When amorphous Zr88Sc12 oxide is calculated with r2SCAN+rVV10 (remark: a learned potential made the glass), the density is 5.283 g/cm³, the Young's modulus is 136 GPa, the mean coordination of the cations is 6.44, the mean bond length is 2.123 Å and the formation energy is -3.67 eV/atom.